amorphous In-Ga oxide (In:Ga = 1:2), Ga atom (bonded to 4 O at 1.80 to 1.93 Å), defect-free, quenched sample 4 / LAK on r²SCAN geometries (remark: such values missed their lab check; a learned potential made the glass) / C_Q (e²qQ/h) of ⁷¹Ga: -23.4 MHz
amorphous gallium-zinc oxide (1:1 Ga:Zn), Ga atom (bonded to 4 O at 1.81 to 1.90 Å), pristine structure from quench run 7 / r²SCAN with semicore states (remark: such values missed their lab check; a learned potential made the glass) / C_Q (e²qQ/h) of ⁷¹Ga: 23.7 MHz
amorphous In-Ga-Zn-O (In:Ga:Zn = 1:2:1), Ga atom (bonded to 4 O; 3.33 Å from the defect) at an O vacancy (charge +2; the missing O was bonded to 2 In, 1 Ga and 1 Zn; nearest metals Ga at 2.1 Å, In at 2.3 Å, Zn at 2.6 Å, In at 3.1 Å and Zn at 3.3 Å) / LAK on r²SCAN geometries (remark: such values missed their lab check; a learned potential made the glass) / C_Q (e²qQ/h) of ⁷¹Ga: 14.2 MHz
amorphous In-Ga-Zn-O (In:Ga:Zn = 2:3:1), Ga atom (bonded to 4 O; 3.35 Å from the defect) at interstitial H (charge -1; as a hydroxyl; nearest metals Zn at 2.4 Å, Zn at 2.5 Å, In at 2.6 Å, Ga at 2.9 Å and Ga at 3.3 Å) / HSE06 on r²SCAN geometries (remark: such values missed their lab check; a learned potential made the glass; metals trap two of the electrons, and in HSE06 such forms are almost never as stable as charge +1; includes a lasting rearrangement of the glass) / C_Q (e²qQ/h) of ⁷¹Ga: 8.6 MHz
amorphous In-Ga-Zn-O (In:Ga:Zn = 1:4:1), Ga atom (bonded to 4 O and 1 H; to 5 O without the defect; 1.82 Å from the defect) at an O vacancy holding one H (charge -1; as H on metal; the missing O was bonded to 1 In, 1 Ga and 1 Zn; nearest metals Zn at 2.2 Å, Ga at 2.2 Å, In at 2.5 Å, Ga at 2.8 Å and Zn at 3.1 Å) / DFT-r2SCAN (remark: such values missed their lab check; a learned potential made the glass; it may ionize in a larger cell; metals trap two of the electrons, and in HSE06 such forms are almost never as stable as charge +1) / C_Q (e²qQ/h) of ⁷¹Ga: -11.6 MHz / ηQ: 0.81
amorphous gallium-zinc oxide (5:1 Ga:Zn), Ga atom (bonded to 5 O at 1.79 to 2.08 Å), pristine structure from quench run 4 / r²SCAN with semicore states (remark: such values missed their lab check; a learned potential made the glass) / C_Q (e²qQ/h) of ⁷¹Ga: -13.5 MHz
amorphous Ga2O3, Ga atom (bonded to 4 O; 3.01 Å from the defect) at an O vacancy holding one H (charge +1; as H on metal; the missing O was bonded to 3 Ga; nearest metals Ga at 1.7 Å, Ga at 1.9 Å, Ga at 2.3 Å, Ga at 3.0 Å and Ga at 3.7 Å) / LAK on r²SCAN geometries (remark: such values missed their lab check; a learned potential made the glass) / C_Q (e²qQ/h) of ⁷¹Ga: 14.7 MHz
amorphous In-Ga oxide (In:Ga = 1:1), Ga atom (bonded to 5 O; 2.45 Å from the defect) at interstitial H (charge +1; as a hydroxyl; nearest metals Ga at 2.3 Å, Ga at 2.5 Å, In at 2.7 Å, In at 2.8 Å and Ga at 3.3 Å) / HSE06 on r²SCAN geometries (remark: such values missed their lab check; a learned potential made the glass; includes a lasting rearrangement of the glass; the sign means little, as η is near 1) / C_Q (e²qQ/h) of ⁷¹Ga: 18.2 MHz